LAK on r²SCAN geometries gives a Ga atom (bonded to 5 O; 3.97 Å from the defect) at an O vacancy (charge 0; the missing O was bonded to 1 In, 1 Ga and 2 Zn; nearest metals Zn at 1.7 Å, Zn at 1.7 Å, Ga at 1.7 Å, In at 2.4 Å and In at 3.4 Å) in amorphous InGaZnO$_{4}$ generated with a cooling rate of 270 K/ps (remark: such values missed their lab check; a learned potential made the glass; includes a lasting rearrangement of the glass) a quadrupole coupling C_Q of ⁷¹Ga of -11.0 MHz. r²SCAN+rVV10 predicts that an N atom (in C9H23HfN3; bonded to 2 C and Hf) of the adsorbed product of the step O-Hf(NEtMe)3* + H → O-Hf(NEtMe)2(NMeCHMe)* + H2 (earlier: Hf(NEtMe)4 binds at O-H and loses NEtMe as HNEtMe) on (101)-oriented α-cristobalite SiO$_{2}$ with a single-silanol surface concentration of 4.9 × 10¹⁴ cm⁻² (at a coverage of 0.61/nm²) (remark: the product may have lower forms) has a shortest bond length N-C of 1.45 Å, a longest bond length N-C of 1.46 Å, a bond length N-Hf of 2.02 Å and a height above the adsorbate-free surface's top heavy atom of 2.5 Å.